With DFT-r2SCAN, we obtain for KW$_{5}$ReAsTe$_{7}$ in Pm, no. 6 a volume per atom of 29.4 A^3/atom.